Q: What does GGA-PBEsol give for SrTiO3 perovskite with 2 Al on Ti sites and 1 oxygen vacancy per 4 f.u. (lowest-energy configuration found, zero stress, space group P4/mmm, pseudocubic axes with a ≤ b ≤ c) (remark: the same calculation in PBEsol on the r2SCAN+rVV10 structure missed its lab check)?
A: The high-frequency dielectric constant along a is 4.76, the high-frequency dielectric constant along b is 4.76 and the cc component of the high-frequency dielectric tensor ε∞ is 5.02.

Q: What does LDA give for rutile TiO2 ((111) film at +2% biaxial strain, space group C2/c, the ideal rutile cell's axes a ≤ b) (remark: the same calculation in PBEsol on the r2SCAN+rVV10 structure missed its lab check; functionals give different space groups)?
A: The high-frequency dielectric constant along a is 7.14, the high-frequency dielectric constant along b is 7.14 and the cc component of the high-frequency dielectric tensor ε∞ is 8.83.